Simulation summary

SrCu₂Si₂ in I4/mmm, No. 139, r2SCAN-relaxed structure; r2SCAN + spin-orbit coupling; product of bulk resistivity and electron mean free path for current along a, with constant mean free path 13.9 ×10⁻¹⁶ Ω m²; resistivity–mean free path product for transport along c, constant-λ approximation 10.4 ×10⁻¹⁶ Ω m²; resistivity times electron mean free path (same λ for all states, from the directional mean of the conductivity) 12.5 ×10⁻¹⁶ Ω m²
Nb₅B₆ in Cmmm, No. 65, structure optimized with r2SCAN, axes chosen so that b > c > a; PBEsol; product of bulk resistivity and electron mean free path for current along a, with constant mean free path 11.5 ×10⁻¹⁶ Ω m²; product of bulk resistivity and electron mean free path for current along b, with constant mean free path 12.3 ×10⁻¹⁶ Ω m²; resistivity–mean free path product for transport along c, constant-λ approximation 13.8 ×10⁻¹⁶ Ω m²; resistivity times electron mean free path (same λ for all states, from the directional mean of the conductivity) 12.4 ×10⁻¹⁶ Ω m²
Sc₂MgGa₂ in P4/mbm, No. 127, r2SCAN-relaxed structure; r2SCAN; product of bulk resistivity and electron mean free path for current along a, with constant mean free path 22.1 ×10⁻¹⁶ Ω m²; resistivity–mean free path product for transport along c, constant-λ approximation 11.1 ×10⁻¹⁶ Ω m²; resistivity times electron mean free path (same λ for all states, from the directional mean of the conductivity) 16.7 ×10⁻¹⁶ Ω m²
SrAl2Si2 in P-3m1, r2SCAN structure; HSE06 (remark: its Fermi surface is small, so slight doping could change this greatly); product of bulk resistivity and electron mean free path for current along a, with constant mean free path 308 ×10⁻¹⁶ Ω m²; resistivity–mean free path product for transport along c, constant-λ approximation 853 ×10⁻¹⁶ Ω m²; resistivity times electron mean free path (same λ for all states, from the directional mean of the conductivity) 391 ×10⁻¹⁶ Ω m²
ScPtSi in Pnma, r2SCAN structure, axes b < a < c; r2SCAN + spin-orbit coupling; product of bulk resistivity and electron mean free path for current along a, with constant mean free path 30.1 ×10⁻¹⁶ Ω m²; product of bulk resistivity and electron mean free path for current along b, with constant mean free path 10.0 ×10⁻¹⁶ Ω m²; resistivity–mean free path product for transport along c, constant-λ approximation 40.8 ×10⁻¹⁶ Ω m²; resistivity times electron mean free path (same λ for all states, from the directional mean of the conductivity) 19.1 ×10⁻¹⁶ Ω m²
Rh₅Ge₃ in Pbam, No. 55, after r2SCAN structural relaxation, unit cell with c < a < b; PBEsol; product of bulk resistivity and electron mean free path for current along a, with constant mean free path 19.1 ×10⁻¹⁶ Ω m²; product of bulk resistivity and electron mean free path for current along b, with constant mean free path 28.9 ×10⁻¹⁶ Ω m²; resistivity–mean free path product for transport along c, constant-λ approximation 15.8 ×10⁻¹⁶ Ω m²; resistivity times electron mean free path (same λ for all states, from the directional mean of the conductivity) 20.0 ×10⁻¹⁶ Ω m²
Rh₃Te₂ in Cmcm, No. 63, structure optimized with r2SCAN, axes chosen so that b > c > a; PBEsol; product of bulk resistivity and electron mean free path for current along a, with constant mean free path 10.2 ×10⁻¹⁶ Ω m²; product of bulk resistivity and electron mean free path for current along b, with constant mean free path 24.0 ×10⁻¹⁶ Ω m²; resistivity–mean free path product for transport along c, constant-λ approximation 24.7 ×10⁻¹⁶ Ω m²; resistivity times electron mean free path (same λ for all states, from the directional mean of the conductivity) 16.6 ×10⁻¹⁶ Ω m²
Sc₂RuIn in P4/mmm, No. 123, r2SCAN-relaxed structure; r2SCAN; product of bulk resistivity and electron mean free path for current along a, with constant mean free path 23.4 ×10⁻¹⁶ Ω m²; resistivity–mean free path product for transport along c, constant-λ approximation 12.4 ×10⁻¹⁶ Ω m²; resistivity times electron mean free path (same λ for all states, from the directional mean of the conductivity) 18.1 ×10⁻¹⁶ Ω m²
Ta₅Ga₃ in I4/mcm, No. 140, r2SCAN-relaxed structure; r2SCAN; product of bulk resistivity and electron mean free path for current along a, with constant mean free path 32.1 ×10⁻¹⁶ Ω m²; resistivity–mean free path product for transport along c, constant-λ approximation 13.4 ×10⁻¹⁶ Ω m²; resistivity times electron mean free path (same λ for all states, from the directional mean of the conductivity) 21.9 ×10⁻¹⁶ Ω m²
InTaSe₂ in P6̄m2, No. 187, r2SCAN-relaxed structure; PBEsol (remark: the lattice has imaginary phonons at 295 K in one or more functionals); product of bulk resistivity and electron mean free path for current along a, with constant mean free path 20.5 ×10⁻¹⁶ Ω m²; resistivity–mean free path product for transport along c, constant-λ approximation 33.0 ×10⁻¹⁶ Ω m²; resistivity times electron mean free path (same λ for all states, from the directional mean of the conductivity) 23.4 ×10⁻¹⁶ Ω m²
Li₄Ba₃Bi₄ in Immm, No. 71, r2SCAN-relaxed structure, a < b < c; HSE06 (remark: without dispersion, so weakly bound layers or chains may lie too far apart; its Fermi surface is small, so slight doping could change this greatly); product of bulk resistivity and electron mean free path for current along a, with constant mean free path 224 ×10⁻¹⁶ Ω m²; product of bulk resistivity and electron mean free path for current along b, with constant mean free path 87.0 ×10⁻¹⁶ Ω m²; resistivity–mean free path product for transport along c, constant-λ approximation 2460 ×10⁻¹⁶ Ω m²; resistivity times electron mean free path (same λ for all states, from the directional mean of the conductivity) 183 ×10⁻¹⁶ Ω m²
NaTl in P6₃/mmc, No. 194, r2SCAN-relaxed structure; LAK; product of bulk resistivity and electron mean free path for current along a, with constant mean free path 41.2 ×10⁻¹⁶ Ω m²; resistivity–mean free path product for transport along c, constant-λ approximation 260 ×10⁻¹⁶ Ω m²; resistivity times electron mean free path (same λ for all states, from the directional mean of the conductivity) 57.2 ×10⁻¹⁶ Ω m²